Relaxed structures from a DFT study of Pb on Si's site at the perfect 60° dislocation in Si (Fd-3m)

They can include metastable forms and reference structures, such as a clean host or a free molecule. Learned potentials proposed many of the starting structures, and made any amorphous part.

The defect in the dipole's cell (PbSi575, charge +2), relaxed in r2SCAN:
576
Lattice="18.2425 -18.9558 -1.0481 21.6862 18.9558 0.6063 0 0 15.3992" pbc="T T T"
Si 23.811 -0.399 -0.183
Si 25.948 0.45 -0.189
Si 17.621 -2.761 -0.067
Si 19.819 -16.202 0.008
Si 22.103 -15.407 0.02
Si 20.048 -6.722 0.046
Si 22.261 -5.926 0.046
Si 15.469 -3.597 0
Si 22.097 -3.559 -0.037
Si 24.305 -2.734 -0.018
Si 15.491 -15.421 0.059
Si 15.639 -13.073 0.132
Si 22.267 -13.041 0.07
Si 24.539 -12.284 0.11
Si 17.844 -12.247 0.085
Si 17.89 -9.888 0.104
Si 24.581 -9.895 0.106
Si 20.102 -9.086 0.079
Si 13.497 -6.833 0.141
Si 26.823 -6.694 0.121
Si 15.64 -5.949 0.08
Pb 29.146 -3.253 0.114
Si 11.297 -3.173 0.138
Si 13.537 -9.151 0.17
Si 26.833 -9.107 0.167
Si 29.102 -5.949 0.189
Si 11.337 -9.882 0.341
Si 10.892 -0.925 0.327
Si 31.784 -2.572 0.367
Si 32.3 -0.265 0.448
Si 9.128 -6.137 0.477
Si 38.8 -0.424 0.511
Si 34.555 0.43 0.514
Si 6.913 -6.782 0.605
Si 9.144 -3.854 0.592
Si 34.963 2.755 0.725
Si 4.997 -2.742 0.756
Si 30.787 3.841 0.89
Si 33.02 6.769 0.875
Si 5.437 -0.407 0.967
Si 7.71 0.314 1.036
Si 1.147 0.41 0.971
Si 30.804 6.125 1.002
Si 8.399 2.622 1.132
Si 28.595 9.869 1.139
Si 29.046 0.896 1.155
Si 28.637 3.147 1.342
Si 10.84 3.29 1.341
Si 10.84 5.741 1.296
Si 26.436 6.817 1.339
Si 13.089 9.05 1.315
Si 26.396 9.136 1.31
Si 24.304 13.07 1.348
Si 17.674 5.91 1.435
Si 24.289 5.942 1.401
Si 13.095 6.627 1.36
Si 19.885 6.707 1.435
Si 19.835 9.072 1.403
Si 15.344 9.855 1.375
Si 22.045 9.879 1.378
Si 15.397 12.249 1.373
Si 22.097 12.24 1.397
Si 17.67 13.018 1.413
Si 24.466 15.421 1.422
Si 15.62 2.723 1.496
Si 22.304 2.748 1.548
Si 17.829 3.544 1.517
Si 24.454 3.591 1.483
Si 17.847 15.386 1.463
Si 20.128 16.188 1.474
Si 13.973 -0.453 1.671
Si 20.532 -0.412 1.726
Si 16.114 0.387 1.661
Si 22.709 0.406 1.736
Si 27.152 -0.252 1.79
Si 18.755 -15.4 1.943
Si 18.747 -3.568 1.874
Si 14.372 -2.803 1.918
Si 20.932 -2.761 1.866
Si 16.52 -16.236 1.968
Si 18.928 -13.039 2.001
Si 21.166 -12.24 1.995
Si 21.218 -9.871 2.005
Si 16.794 -9.098 2.033
Si 23.455 -9.084 2.021
Si 16.736 -6.744 2.007
Si 23.419 -6.702 1.983
Si 18.922 -5.929 1.962
Si 25.655 -5.888 2.023
Si 12.359 -3.906 2.044
Si 25.498 -3.5 1.964
Si 14.573 -12.261 2.064
Si 14.609 -9.925 2.093
Si 27.972 -9.932 2.113
Si 12.435 -6.187 2.117
Si 30.242 -6.671 2.158
Si 32.526 -5.891 2.245
Si 27.671 -2.541 2.156
Si 10.235 -9.161 2.302
Si 32.706 -3.503 2.321
Si 31.177 0.709 2.265
Si 10.229 -6.862 2.365
Si 35.032 -2.765 2.367
Si 35.517 -0.427 2.443
Si 8.128 -2.945 2.548
Si 37.78 0.381 2.456
Si 5.866 -5.961 2.551
Si 5.943 -3.636 2.653
Si 33.951 3.617 2.665
Si 10.846 -0.892 2.771
Si 31.746 2.937 2.759
Si 34.052 5.946 2.774
Si 2.193 -0.396 2.898
Si 4.479 0.406 2.935
Si 8.569 -0.664 2.957
Si 4.952 2.743 2.994
Si 29.713 6.83 2.975
Si 29.695 9.131 3.037
Si 7.298 3.464 3.059
Si 7.417 5.853 3.093
Si 27.548 6.046 3.246
Si 9.707 6.592 3.199
Si 11.972 9.867 3.238
Si 25.307 9.936 3.227
Si 12.146 2.625 3.321
Si 14.285 5.871 3.307
Si 16.519 6.687 3.347
Si 23.186 6.731 3.324
Si 16.481 9.067 3.311
Si 23.133 9.086 3.298
Si 18.72 9.857 3.327
Si 18.776 12.226 3.337
Si 25.346 12.262 3.262
Si 21.015 13.03 3.331
Si 25.542 2.82 3.437
Si 14.395 3.49 3.384
Si 27.644 3.721 3.371
Si 21.002 5.916 3.367
Si 21.2 15.391 3.392
Si 23.441 16.222 3.372
Si 12.69 0.308 3.5
Si 18.988 2.747 3.465
Si 21.174 3.557 3.453
Si 17.216 -0.423 3.628
Si 19.382 0.399 3.623
Si 23.914 -0.388 3.685
Si 26.068 0.522 3.707
Si 15.479 -3.601 3.845
Si 22.081 -3.555 3.821
Si 11.219 -2.992 3.85
Si 17.629 -2.766 3.789
Si 19.822 -16.196 3.86
Si 15.461 -15.432 3.897
Si 22.103 -15.395 3.87
Si 22.271 -13.029 3.919
Si 17.837 -12.254 3.933
Si 20.099 -9.088 3.927
Si 20.047 -6.722 3.893
Si 15.639 -5.955 3.936
Si 22.26 -5.923 3.894
Si 24.29 -2.741 3.85
Si 15.627 -13.078 3.971
Si 24.544 -12.268 3.958
Si 17.886 -9.892 3.952
Si 24.591 -9.875 3.955
Si 13.541 -9.182 4.049
Si 26.848 -9.08 4.015
Si 13.51 -6.872 4.046
Si 26.836 -6.655 3.97
Si 29.085 -5.767 4.028
Si 29.066 -3.31 4.014
Si 11.335 -9.904 4.197
Si 31.509 -2.638 4.188
Si 32.067 -0.304 4.207
Si 9.137 -6.092 4.315
Si 34.409 0.409 4.325
Si 6.924 -6.755 4.447
Si 9.137 -3.795 4.415
Si 38.815 -0.428 4.37
Si 5.021 -2.744 4.623
Si 34.919 2.734 4.559
Si 33.011 6.744 4.733
Si 1.139 0.418 4.818
Si 30.797 3.785 4.764
Si 5.538 -0.42 4.858
Si 30.796 6.082 4.865
Si 7.88 0.293 4.974
Si 8.432 2.627 4.994
Si 28.599 9.893 4.983
Si 26.423 6.858 5.134
Si 26.393 9.169 5.13
Si 10.856 3.296 5.201
Si 10.846 5.743 5.152
Si 24.288 5.955 5.25
Si 13.1 6.621 5.218
Si 13.095 9.038 5.177
Si 15.346 9.853 5.229
Si 22.045 9.881 5.229
Si 15.396 12.247 5.227
Si 22.099 12.242 5.249
Si 24.31 13.065 5.21
Si 15.607 2.723 5.343
Si 28.714 2.979 5.327
Si 24.44 3.604 5.345
Si 17.67 5.907 5.287
Si 19.883 6.705 5.288
Si 19.834 9.072 5.255
Si 17.671 13.012 5.266
Si 17.866 15.378 5.329
Si 24.481 15.42 5.286
Si 20.139 16.184 5.331
Si 22.295 2.753 5.392
Si 17.824 3.539 5.368
Si 13.839 -0.5 5.494
Si 16.007 0.376 5.496
Si 20.541 -0.413 5.559
Si 22.707 0.41 5.553
Si 18.744 -3.573 5.731
Si 20.925 -2.761 5.722
Si 27.239 -0.318 5.682
Si 16.502 -16.233 5.81
Si 18.745 -15.403 5.792
Si 21.163 -12.242 5.846
Si 23.413 -6.706 5.834
Si 18.928 -5.931 5.813
Si 12.284 -3.738 5.806
Si 25.532 -3.51 5.795
Si 14.372 -2.808 5.755
Si 18.923 -13.042 5.851
Si 14.589 -12.276 5.919
Si 21.215 -9.873 5.854
Si 16.798 -9.097 5.884
Si 23.454 -9.086 5.871
Si 16.743 -6.742 5.858
Si 12.386 -6.061 5.933
Si 25.649 -5.893 5.874
Si 27.782 -2.639 5.88
Si 14.626 -9.95 5.953
Si 27.974 -9.919 5.96
Si 30.227 -6.615 5.982
Si 10.238 -9.143 6.142
Si 32.517 -5.873 6.089
Si 32.64 -3.481 6.124
Si 10.22 -6.841 6.205
Si 34.991 -2.758 6.188
Si 35.465 -0.42 6.248
Si 31.367 0.65 6.222
Si 37.751 0.384 6.284
Si 5.884 -5.956 6.406
Si 8.192 -2.946 6.421
Si 29.089 0.879 6.406
Si 5.99 -3.627 6.516
Si 33.991 3.623 6.528
Si 31.805 2.933 6.632
Si 34.068 5.948 6.629
Si 2.176 -0.392 6.731
Si 4.442 0.419 6.745
Si 4.952 2.75 6.836
Si 29.704 6.85 6.814
Si 8.771 -0.721 6.914
Si 7.299 3.482 6.899
Si 7.418 5.867 6.938
Si 29.698 9.149 6.877
Si 9.708 6.604 7.046
Si 27.574 3.892 7.135
Si 27.499 6.173 7.062
Si 23.138 9.092 7.149
Si 11.964 9.903 7.07
Si 25.325 9.911 7.087
Si 25.365 12.248 7.117
Si 12.15 2.593 7.181
Si 14.393 3.478 7.24
Si 14.283 5.861 7.163
Si 21.009 5.915 7.218
Si 16.515 6.683 7.199
Si 23.191 6.741 7.175
Si 16.48 9.063 7.163
Si 18.718 9.854 7.179
Si 18.773 12.222 7.19
Si 21.011 13.026 7.182
Si 21.198 15.386 7.246
Si 23.431 16.225 7.218
Si 18.989 2.747 7.314
Si 25.556 2.795 7.262
Si 21.175 3.554 7.305
Si 17.212 -0.419 7.442
Si 12.752 0.282 7.423
Si 23.815 -0.403 7.517
Si 19.39 0.399 7.453
Si 25.955 0.444 7.509
Si 17.612 -2.762 7.632
Si 19.82 -16.2 7.707
Si 22.106 -15.402 7.72
Si 20.045 -6.724 7.746
Si 22.257 -5.927 7.745
Si 15.462 -3.598 7.7
Si 22.095 -3.561 7.661
Si 24.305 -2.741 7.682
Si 15.473 -15.434 7.759
Si 15.632 -13.083 7.832
Si 22.272 -13.033 7.769
Si 17.838 -12.253 7.785
Si 24.547 -12.27 7.81
Si 17.887 -9.892 7.803
Si 24.593 -9.876 7.806
Si 20.099 -9.088 7.778
Si 13.496 -6.833 7.841
Si 26.841 -6.65 7.82
Si 15.639 -5.95 7.78
Si 29.093 -3.306 7.836
Si 11.298 -3.173 7.837
Si 13.537 -9.151 7.87
Si 26.85 -9.076 7.866
Si 29.095 -5.761 7.885
Si 11.337 -9.881 8.041
Si 10.893 -0.926 8.027
Si 31.539 -2.637 8.051
Si 32.228 -0.327 8.144
Si 9.129 -6.137 8.177
Si 38.798 -0.424 8.21
Si 34.502 0.394 8.214
Si 6.914 -6.782 8.305
Si 9.145 -3.854 8.291
Si 34.94 2.73 8.424
Si 5.003 -2.742 8.456
Si 30.788 3.842 8.589
Si 33.02 6.77 8.575
Si 5.44 -0.407 8.667
Si 7.712 0.315 8.736
Si 1.146 0.412 8.671
Si 30.805 6.126 8.702
Si 8.4 2.623 8.832
Si 28.596 9.869 8.838
Si 29.043 0.911 8.852
Si 28.635 3.159 9.042
Si 10.841 3.291 9.041
Si 10.84 5.743 8.995
Si 26.436 6.818 9.039
Si 13.086 9.058 9.014
Si 26.397 9.136 9.01
Si 24.306 13.069 9.048
Si 17.674 5.91 9.135
Si 24.288 5.946 9.097
Si 13.094 6.631 9.06
Si 19.886 6.707 9.135
Si 19.836 9.071 9.103
Si 15.342 9.86 9.075
Si 22.046 9.88 9.079
Si 22.099 12.239 9.097
Si 15.389 12.255 9.072
Si 17.664 13.019 9.112
Si 24.473 15.42 9.121
Si 15.621 2.719 9.195
Si 22.304 2.748 9.244
Si 17.828 3.544 9.218
Si 24.452 3.596 9.171
Si 17.835 15.388 9.163
Si 20.122 16.188 9.174
Si 13.973 -0.454 9.371
Si 20.528 -0.412 9.422
Si 16.113 0.385 9.361
Si 22.706 0.404 9.43
Si 27.177 -0.292 9.453
Si 18.752 -15.401 9.641
Si 18.739 -3.57 9.57
Si 25.534 -3.5 9.637
Si 14.37 -2.803 9.619
Si 20.922 -2.762 9.557
Si 16.515 -16.238 9.665
Si 18.927 -13.04 9.7
Si 21.166 -12.239 9.694
Si 21.218 -9.871 9.703
Si 16.793 -9.099 9.732
Si 23.456 -9.082 9.72
Si 16.734 -6.745 9.707
Si 23.417 -6.702 9.682
Si 18.92 -5.93 9.662
Si 25.651 -5.885 9.719
Si 12.357 -3.906 9.745
Si 27.78 -2.61 9.675
Si 14.571 -12.263 9.763
Si 14.608 -9.926 9.792
Si 27.974 -9.924 9.81
Si 30.227 -6.623 9.837
Si 12.434 -6.187 9.817
Si 32.518 -5.883 9.946
Si 10.234 -9.16 10.002
Si 32.64 -3.496 9.986
Si 34.992 -2.763 10.047
Si 31.166 0.708 9.965
Si 10.228 -6.862 10.065
Si 35.502 -0.431 10.136
Si 8.13 -2.946 10.248
Si 37.77 0.38 10.151
Si 5.867 -5.961 10.25
Si 5.946 -3.636 10.353
Si 33.948 3.614 10.363
Si 10.847 -0.893 10.472
Si 31.745 2.934 10.457
Si 34.051 5.944 10.473
Si 2.196 -0.395 10.595
Si 4.481 0.407 10.633
Si 8.57 -0.664 10.657
Si 4.954 2.745 10.693
Si 29.713 6.83 10.674
Si 29.695 9.131 10.737
Si 7.299 3.467 10.758
Si 7.419 5.857 10.792
Si 27.548 6.047 10.947
Si 9.708 6.597 10.896
Si 11.963 9.897 10.921
Si 25.308 9.935 10.928
Si 12.147 2.624 11.02
Si 14.287 5.867 11.002
Si 16.519 6.688 11.046
Si 23.187 6.729 11.023
Si 16.482 9.069 11.008
Si 23.134 9.084 10.998
Si 18.72 9.856 11.025
Si 18.776 12.225 11.033
Si 25.347 12.261 10.962
Si 21.016 13.029 11.029
Si 25.544 2.818 11.112
Si 14.396 3.488 11.082
Si 27.646 3.722 11.074
Si 21.003 5.915 11.067
Si 21.206 15.39 11.084
Si 23.446 16.222 11.068
Si 12.69 0.308 11.2
Si 18.989 2.746 11.164
Si 21.175 3.556 11.151
Si 17.217 -0.424 11.328
Si 19.382 0.399 11.322
Si 23.911 -0.387 11.375
Si 26.067 0.52 11.36
Si 15.479 -3.601 11.545
Si 22.08 -3.557 11.498
Si 17.629 -2.767 11.489
Si 24.287 -2.741 11.514
Si 19.822 -16.196 11.556
Si 15.46 -15.433 11.596
Si 22.103 -15.395 11.568
Si 22.271 -13.029 11.618
Si 17.837 -12.254 11.632
Si 20.098 -9.088 11.626
Si 20.047 -6.722 11.592
Si 15.639 -5.956 11.635
Si 22.26 -5.924 11.592
Si 29.067 -3.312 11.637
Si 11.219 -2.992 11.551
Si 15.626 -13.078 11.67
Si 24.544 -12.268 11.657
Si 17.886 -9.892 11.651
Si 24.591 -9.876 11.654
Si 13.541 -9.183 11.749
Si 26.848 -9.081 11.714
Si 13.51 -6.873 11.746
Si 26.835 -6.656 11.666
Si 29.084 -5.768 11.733
Si 11.334 -9.906 11.896
Si 31.507 -2.638 11.893
Si 32.063 -0.304 11.906
Si 9.137 -6.092 12.015
Si 34.407 0.408 12.024
Si 6.924 -6.755 12.147
Si 9.137 -3.795 12.117
Si 38.816 -0.429 12.061
Si 5.022 -2.744 12.322
Si 34.918 2.734 12.257
Si 33.009 6.743 12.432
Si 1.139 0.418 12.513
Si 30.794 3.783 12.463
Si 5.538 -0.42 12.557
Si 30.795 6.08 12.564
Si 7.88 0.293 12.673
Si 8.432 2.627 12.692
Si 28.599 9.893 12.683
Si 10.846 5.744 12.848
Si 26.424 6.857 12.835
Si 26.393 9.168 12.831
Si 10.855 3.296 12.899
Si 24.291 5.946 12.946
Si 13.101 6.62 12.905
Si 13.096 9.037 12.854
Si 15.345 9.854 12.925
Si 22.046 9.879 12.929
Si 15.395 12.249 12.924
Si 22.099 12.24 12.948
Si 24.31 13.065 12.909
Si 15.609 2.722 13.042
Si 28.714 2.971 13.031
Si 24.446 3.593 13.035
Si 17.67 5.906 12.986
Si 19.884 6.704 12.987
Si 19.835 9.071 12.954
Si 17.671 13.012 12.96
Si 17.867 15.378 12.998
Si 24.481 15.42 12.984
Si 20.14 16.184 13.015
Si 22.297 2.753 13.09
Si 17.826 3.538 13.067
Si 13.84 -0.5 13.194
Si 16.009 0.375 13.196
Si 22.708 0.41 13.248
Si 20.544 -0.414 13.256
Si 27.206 -0.267 13.34
Si 18.752 -3.571 13.428
Si 20.936 -2.762 13.413
Si 27.663 -2.572 13.382
Si 16.507 -16.232 13.506
Si 18.748 -15.403 13.489
Si 18.923 -13.042 13.549
Si 21.163 -12.243 13.545
Si 23.414 -6.708 13.533
Si 18.93 -5.931 13.513
Si 12.286 -3.738 13.507
Si 25.482 -3.512 13.462
Si 14.374 -2.808 13.456
Si 14.59 -12.275 13.618
Si 21.214 -9.874 13.553
Si 16.8 -9.096 13.583
Si 23.453 -9.089 13.57
Si 16.744 -6.741 13.557
Si 12.386 -6.062 13.633
Si 25.65 -5.897 13.571
Si 14.627 -9.949 13.652
Si 27.974 -9.926 13.657
Si 30.243 -6.664 13.663
Si 10.237 -9.143 13.842
Si 32.524 -5.877 13.792
Si 32.701 -3.483 13.799
Si 10.22 -6.842 13.904
Si 35.031 -2.76 13.869
Si 35.48 -0.417 13.941
Si 31.371 0.651 13.923
Si 37.761 0.385 13.979
Si 5.883 -5.956 14.106
Si 8.19 -2.945 14.122
Si 29.088 0.863 14.109
Si 5.987 -3.627 14.216
Si 33.992 3.624 14.227
Si 31.804 2.936 14.331
Si 34.068 5.95 14.328
Si 2.173 -0.392 14.428
Si 4.44 0.418 14.444
Si 4.951 2.749 14.535
Si 29.704 6.849 14.514
Si 8.77 -0.721 14.614
Si 7.297 3.479 14.598
Si 7.416 5.864 14.636
Si 29.698 9.148 14.577
Si 9.707 6.599 14.744
Si 27.574 3.886 14.837
Si 27.5 6.169 14.763
Si 23.139 9.087 14.848
Si 11.974 9.872 14.753
Si 25.325 9.912 14.787
Si 25.364 12.249 14.817
Si 12.149 2.594 14.879
Si 14.392 3.48 14.937
Si 14.282 5.863 14.857
Si 21.01 5.915 14.918
Si 16.515 6.683 14.897
Si 23.195 6.734 14.874
Si 16.479 9.063 14.859
Si 18.717 9.854 14.877
Si 18.773 12.223 14.886
Si 21.011 13.026 14.88
Si 21.193 15.387 14.938
Si 23.427 16.225 14.914
Si 18.992 2.746 15.014
Si 25.553 2.797 14.965
Si 21.179 3.553 15.004
Si 17.216 -0.419 15.143
Si 12.753 0.282 15.122
Si 19.394 0.398 15.153
